{"compound": "magnesium orthovanadate", "space_group": "Cmce", "system": "Ca incorporated on the Mg sublattice (Ca_{Mg}) (site 2 of 2), 1 in 6", "method": "DFT (LDA)", "remark": "doubtful: it includes the strain energy of another functional's geometry", "energy of substitution [eV]": -0.81}